Computed values

Formula & Space group & Functional & net magnetic moment μ [Bohr magnetons per atom] \\
\hline
Sc8O7 & P-3m1, #164 & DFT (r2SCAN) & 0.00 \\
In4S5 & P-3m1, #164 & r2SCAN+rVV10 & 0.00 \\